Computed values

According to GGA-PBEsol, Ca2ZnO3 (Immm, #71) (remark: doubtful: two programs disagree under PBEsol) has a hole effective mass mh* harmonically averaged over directions of 1.343 m₀. At the HSE06 level, Li2MgCl2Br2 (Cmmm, #65) (remark: doubtful) shows a hole effective mass mh* harmonically averaged over directions of 1.102 m₀. According to r2SCAN+rVV10, KRbLaYTeS3 (Pm, #6) has a hole effective mass mh* harmonically averaged over directions of 0.553 m₀ and an excess enthalpy over a mechanical mixture of P2/m KRbLaYTe4 and P2/m KRbLaYS4 of 17.60 meV per atom. According to optB88-vdW+U, ZnIn2S2Se2 (P1) has a hole effective mass mh* harmonically averaged over directions of 0.342 m₀. At the rMGGAC level, Ga2Se5 (C2/m, #12) shows a hole effective mass mh* harmonically averaged over directions of 0.469 m₀. According to GGA-PBEsol, Zr3TiN4O2 (Cm, #8) (remark: doubtful) has a hole effective mass mh* harmonically averaged over directions of 1.868 m₀. According to LDA, ScBiSe2Cl2 (Cm, #8) has a hole effective mass mh* harmonically averaged over directions of 2.685 m₀. According to GGA-PBEsol, Na2Li2SrP2 (R-3m, #166) (remark: doubtful) has a hole effective mass mh* harmonically averaged over directions of 0.405 m₀.